Computed values

According to DFT (r2SCAN), an Al2PtCa(11-20) slab [#160] (t_film = 6.5 Å) has a ⟨d_NN⟩ of 2.603 angstrom, a film thickness (nucleus to nucleus) of 5.125 angstrom and a smallest interatomic separation of 2.482 angstrom.
At the DFT (r2SCAN) level, a ScYAs(100) slab [#129] (t_film = 12.2 Å) shows a ⟨d_NN⟩ of 2.879 angstrom, a film thickness (nucleus to nucleus) of 10.72 angstrom and a smallest interatomic separation of 2.788 angstrom.
At the DFT (r2SCAN) level, the (100) surface of Ti4MoIr3 [I4/mmm] (10.9 Å film) shows a ⟨d_NN⟩ of 2.618 angstrom, a film thickness (nucleus to nucleus) of 8.913 angstrom and a smallest interatomic separation of 2.514 angstrom.
According to DFT (r2SCAN), an In2Sc3Mg(110) slab [#123] (t_film = 5.0 Å) has a ⟨d_NN⟩ of 3.014 angstrom, a film thickness (nucleus to nucleus) of 3.243 angstrom and a smallest interatomic separation of 3.005 angstrom.
According to DFT (r2SCAN), the (001) surface of Mo3Pt2N [P4132] (6.8 Å film) has a ⟨d_NN⟩ of 2.220 angstrom, a film thickness (nucleus to nucleus) of 5.931 angstrom and a smallest interatomic separation of 1.931 angstrom.
At the hybrid DFT (HSE06) level, an AlNaSe2(001) slab [#12] (t_film = 11.3 Å) shows a ⟨d_NN⟩ of 2.457 angstrom, a film thickness (nucleus to nucleus) of 10.20 angstrom and a smallest interatomic separation of 2.219 angstrom.
At the DFT (r2SCAN) level, a NiFeHf6(100) slab [#139] (t_film = 11.2 Å) shows a ⟨d_NN⟩ of 2.712 angstrom, a film thickness (nucleus to nucleus) of 8.961 angstrom and a smallest interatomic separation of 2.550 angstrom.
At the hybrid DFT (HSE06) level, an Al3InP4(010) slab [#8] (t_film = 5.9 Å) shows a ⟨d_NN⟩ of 2.354 angstrom, a film thickness (nucleus to nucleus) of 4.474 angstrom and a smallest interatomic separation of 2.301 angstrom.
According to DFT (r2SCAN), a GaY3Si3(010) slab [#44] (t_film = 10.4 Å) has a ⟨d_NN⟩ of 2.642 angstrom, a film thickness (nucleus to nucleus) of 8.635 angstrom and a smallest interatomic separation of 2.357 angstrom.
According to DFT (r2SCAN), a Cu2RhSc3(10-10) slab [#164] (t_film = 7.8 Å) has a ⟨d_NN⟩ of 2.646 angstrom, a film thickness (nucleus to nucleus) of 6.515 angstrom and a smallest interatomic separation of 2.546 angstrom.
According to DFT (r2SCAN), an Al4NiPtRu2(110) slab [#99] (t_film = 6.4 Å) has a ⟨d_NN⟩ of 2.504 angstrom, a film thickness (nucleus to nucleus) of 4.467 angstrom and a smallest interatomic separation of 2.370 angstrom.
At the DFT (PBEsol) level, a Cu5Ni2Pt(100) slab [#139] (t_film = 5.4 Å) shows a ⟨d_NN⟩ of 2.460 angstrom, a film thickness (nucleus to nucleus) of 3.784 angstrom and a smallest interatomic separation of 2.411 angstrom.
According to DFT (r2SCAN), a PtLaBN(100) slab [#129] (t_film = 7.6 Å) has a ⟨d_NN⟩ of 1.888 angstrom, a film thickness (nucleus to nucleus) of 5.964 angstrom and a smallest interatomic separation of 1.409 angstrom.
At the DFT (r2SCAN) level, a ZrHfCSi(110) slab [#123] (t_film = 12.5 Å) shows a ⟨d_NN⟩ of 2.417 angstrom, a film thickness (nucleus to nucleus) of 11.02 angstrom and a smallest interatomic separation of 2.228 angstrom.
At the DFT (r2SCAN) level, a triclinic copper(II) tungstate(100) slab (t_film = 13.9 Å) (remark: not the ground state) shows a ⟨d_NN⟩ of 1.813 angstrom, a film thickness (nucleus to nucleus) of 14.20 angstrom and a smallest interatomic separation of 1.720 angstrom.
According to DFT (r2SCAN), a Ni4IrSc5(110) slab [#123] (t_film = 4.4 Å) has a ⟨d_NN⟩ of 2.503 angstrom, a film thickness (nucleus to nucleus) of 2.394 angstrom and a smallest interatomic separation of 2.473 angstrom.
At the DFT (r2SCAN) level, an AlB2-type tantalum diboride(11-20) slab [#191] (t_film = 6.2 Å) shows a ⟨d_NN⟩ of 1.979 angstrom, a film thickness (nucleus to nucleus) of 4.679 angstrom and a smallest interatomic separation of 1.751 angstrom.
At the DFT (r2SCAN) level, a FeCr4Nb5(101) slab [#123] (t_film = 12.0 Å) shows a ⟨d_NN⟩ of 2.635 angstrom, a film thickness (nucleus to nucleus) of 11.53 angstrom and a smallest interatomic separation of 2.506 angstrom.
According to hybrid DFT (HSE06), a RbBS3(001) slab [#14] (t_film = 11.2 Å) has a ⟨d_NN⟩ of 2.181 angstrom, a film thickness (nucleus to nucleus) of 11.16 angstrom and a smallest interatomic separation of 1.730 angstrom.
According to hybrid DFT (HSE06), a lithium metazirconate(010) slab [#65] (t_film = 4.7 Å) has a ⟨d_NN⟩ of 2.095 angstrom, a film thickness (nucleus to nucleus) of 2.731 angstrom and a smallest interatomic separation of 2.095 angstrom.
According to DFT (PBEsol), the (110) surface of ZnGaBi [F-43m] (4.6 Å film) has a ⟨d_NN⟩ of 2.558 angstrom, a film thickness (nucleus to nucleus) of 3.031 angstrom and a smallest interatomic separation of 2.447 angstrom.
At the r²SCAN+D3(BJ) level, a two-dimensional crystal of Sb6S4Se2Te3 [#8] (number of layers: 1) shows a ⟨d_NN⟩ of 2.769 angstrom, a thickness between the outermost atoms of 7.172 angstrom, a length of lattice vector a of 4.049 angstrom and a lattice parameter b of 20.97 angstrom.
According to DFT (PBEsol), a thin (100)-oriented layer of dititanium carbide (t ≈ 10 Å, outermost Ti atoms replaced with Cr) has a ⟨d_NN⟩ of 2.055 angstrom, a thickness between the outermost atoms of 8.540 angstrom and a nearest-neighbour separation between a substitutional atom and the host film of 1.939 angstrom.
According to HSE06+D3, a two-dimensional crystal of Bi4Sb2Se4Te5 [#8] (number of layers: 1) has a ⟨d_NN⟩ of 2.903 angstrom, a thickness between the outermost atoms of 7.465 angstrom, a length of lattice vector a of 4.216 angstrom and a lattice parameter b of 21.91 angstrom.
At the DFT (r2SCAN) level, a Bi2Sn2Au3(110) slab [#12] (t_film = 8.1 Å) shows a ⟨d_NN⟩ of 2.778 angstrom, a film thickness (nucleus to nucleus) of 5.857 angstrom and a smallest interatomic separation of 2.688 angstrom.
At the DFT (r2SCAN) level, a Zr6NO2(001) slab [#58] (t_film = 9.7 Å) shows a ⟨d_NN⟩ of 2.201 angstrom, a film thickness (nucleus to nucleus) of 8.035 angstrom and a smallest interatomic separation of 2.118 angstrom.
According to DFT (r2SCAN), a Ni4MgP2(11-20) slab [#166] (t_film = 9.4 Å) has a ⟨d_NN⟩ of 2.281 angstrom, a film thickness (nucleus to nucleus) of 7.845 angstrom and a smallest interatomic separation of 2.185 angstrom.
According to DFT (PBEsol), a thin (100)-oriented layer of Al2CaSe4 (thickness: approx. 7 Å, indexing: ordered cell, substitution: Te for outermost Se) has a ⟨d_NN⟩ of 2.552 angstrom, a thickness between the outermost atoms of 7.004 angstrom and a nearest-neighbour separation between a substitutional atom and the host film of 2.604 angstrom.
According to DFT (PBEsol), a Tl2Ag2USe4(010) slab [#12] (t_film = 6.3 Å) has a ⟨d_NN⟩ of 2.664 angstrom, a film thickness (nucleus to nucleus) of 5.087 angstrom and a smallest interatomic separation of 2.374 angstrom.
According to DFT (r2SCAN), the (100) surface of LaCuRhGe2 [I-4m2] (6.3 Å film) has a ⟨d_NN⟩ of 2.523 angstrom, a film thickness (nucleus to nucleus) of 4.725 angstrom and a smallest interatomic separation of 2.365 angstrom.
According to DFT (r2SCAN), an Au8Co(100) slab [#139] (t_film = 4.3 Å) (remark: not the ground state) has a ⟨d_NN⟩ of 2.787 angstrom, a film thickness (nucleus to nucleus) of 2.842 angstrom and a smallest interatomic separation of 2.735 angstrom.
At the DFT (PBEsol) level, a Mg3Ba(0001) slab [#194] (t_film = 10.7 Å) shows a ⟨d_NN⟩ of 3.301 angstrom, a film thickness (nucleus to nucleus) of 8.585 angstrom and a smallest interatomic separation of 3.138 angstrom.